Computed values

crystal  symmetry  case  theory  remark  result
Zr₂PtGa₂  P4/mbm, #127  neutral Zr on the Ga site (ZrGa), 30-atom cell  r2SCAN+D3(BJ)+SOC  -  density of electronic states g(E) within roughly 0.4 eV on either side of the Fermi level 0.439 states/eV per atom
ZrTiTe4  P2/m  neutral Zr-on-Ti antisite, 24-atom cell  r2SCAN+D3(BJ)  -  density of electronic states g(E) within roughly 0.4 eV on either side of the Fermi level 0.361 states/eV per atom
PtPdSi₂  P2₁/m, #11  Al at the Si position (AlSi) (site 1 of 2), under -2% of biaxial strain in the (100) plane (on the ordered crystal's own axes), 12.5% Al  PBEsol  -  density of electronic states g(E) within roughly 0.4 eV on either side of the Fermi level 0.216 states/eV per atom
ZrAsS  C2/m, #12  neutral N interstitial defect (Nᵢ), 30-atom cell  PBEsol  -  density of electronic states g(E) within roughly 0.4 eV on either side of the Fermi level 0.160 states/eV per atom
V  Im-3m, #229  substitutional Pd dopant (Pd_V), 1 in 32  HSE06  -  density of electronic states g(E) within roughly 0.4 eV on either side of the Fermi level 1.093 states/eV per atom
ScNbPd14  P4/mmm  Li substituting for Pd (site 2 of 5), 1 in 28  PBEsol  -  density of electronic states g(E) within roughly 0.4 eV on either side of the Fermi level 0.950 states/eV per atom
Pt4Cu2InGa  I4/mmm  -  r2SCAN  -  density of electronic states g(E) within roughly 0.4 eV on either side of the Fermi level 0.238 states/eV per atom; polycrystalline shear modulus in the Voigt-Reuss-Hill approximation 73.31 GPa; modulus of elasticity (Hill average) 196.1 GPa; ΔE_mix vs. P4/mmm Pt₂CuGa and P4/mmm Pt₂CuIn 23.01 meV per atom; ν_VRH 0.337; speed of sound (longitudinal, polycrystalline) 4.410 km/s
Cu3Au-type Ni₃Sn  -  Be at the Ni position (BeNi), 1 in 24  PBEsol  -  density of electronic states g(E) within roughly 0.4 eV on either side of the Fermi level 0.543 states/eV per atom
Au₂InSn₃  P-6m2, #187  -  mBEEF  -  density of electronic states g(E) within roughly 0.4 eV on either side of the Fermi level 0.433 states/eV per atom
Sc2CoPt3Si4  P-4m2  Ga substituting for Si (site 3 of 3), 1 in 16  PBEsol  -  density of electronic states g(E) within roughly 0.4 eV on either side of the Fermi level 0.501 states/eV per atom
CaY₂Ag₆  P6/mmm, #191  neutral Y on the Ag site (YAg), 27-atom cell  HSE06  -  density of electronic states g(E) within roughly 0.4 eV on either side of the Fermi level 0.525 states/eV per atom
Zr3Ag  Pm-3n  Pd substituting for Ag, 25% Pd  vdW-DF2  -  density of electronic states g(E) within roughly 0.4 eV on either side of the Fermi level 1.295 states/eV per atom
Ti₃CoAl₈  P2/m, #10  -  MS-B86bl  -  density of electronic states g(E) within roughly 0.4 eV on either side of the Fermi level 0.460 states/eV per atom
Zr₃TaSe₈  -  neutral Zr monovacancy (VZr) (site 2 of 2) in a sheet, 36-atom cell  r2SCAN+D3(BJ)  -  density of electronic states g(E) within roughly 0.4 eV on either side of the Fermi level 0.297 states/eV per atom
ScNb₂Al  P4/mmm, #123  -  r2SCAN  -  density of electronic states g(E) within roughly 0.4 eV on either side of the Fermi level 0.809 states/eV per atom
YPt3Ga4  P4/mmm  neutral Pt vacancy (8-fold site), 32-atom cell  r2SCAN  -  density of electronic states g(E) within roughly 0.4 eV on either side of the Fermi level 0.428 states/eV per atom
ZrTaSe₄  P-3m1, #164  S at the Se position (SSe) (next to 3 Ta), 1 in 16  r2SCAN+D3(BJ)  -  density of electronic states g(E) within roughly 0.4 eV on either side of the Fermi level 0.355 states/eV per atom
Heusler ScNi₂Ga  -  Ti at the Sc position (TiSc), 1 in 8  HSE06  -  density of electronic states g(E) within roughly 0.4 eV on either side of the Fermi level 0.458 states/eV per atom
La₃Y₃ScSe₈  R-3m, #166  neutral Sc on the La site (ScLa), 30-atom cell  r2SCAN  -  density of electronic states g(E) within roughly 0.4 eV on either side of the Fermi level 0.535 states/eV per atom
Y₂Pd₂Ga₃  C2/m, #12  neutral Pd monovacancy (VPd), 28-atom cell  r2SCAN  -  density of electronic states g(E) within roughly 0.4 eV on either side of the Fermi level 0.555 states/eV per atom
Sr4Mg3  Cmmm  -  HSE06  -  density of electronic states g(E) within roughly 0.4 eV on either side of the Fermi level 0.888 states/eV per atom
CsCuF₃  I4/mcm, #140  neutral Cu monovacancy (VCu), 30-atom cell  r2SCAN  -  density of electronic states g(E) within roughly 0.4 eV on either side of the Fermi level 0.298 states/eV per atom
Rh₇Co  Fm-3m, #225  Ni at the Co position (NiCo), 1 in 4  r2SCAN+rVV10  not the ground state  density of electronic states g(E) within roughly 0.4 eV on either side of the Fermi level 1.130 states/eV per atom; spin polarization ratio near the Fermi energy -6.92 %; net spin magnetisation per cell 15.39 Bohr magnetons; maximum local spin moment 2.338 Bohr magnetons
RuCo₇Si₈  R3, #146  -  vdW-DF2  -  density of electronic states g(E) within roughly 0.4 eV on either side of the Fermi level 0.543 states/eV per atom